an interstitial H2 molecule in amorphous InGaZnO4 (cooled at 3 K/ps), mean over sites beside voids by HSE06 + transition-state theory with r²SCAN prefactors (remark: a learned potential made the glass; not checked against measurements) -> log10 of the hop frequency (s⁻¹) of H₂ over its lowest migration barrier at 100 °C, q = 0 -0.1, log10 of the hop frequency (s⁻¹) of H₂ over its lowest migration barrier at 250 °C, q = 0 3.5, log10 of the hop frequency (s⁻¹) of H₂ over its lowest migration barrier at 400 °C, q = 0 5.5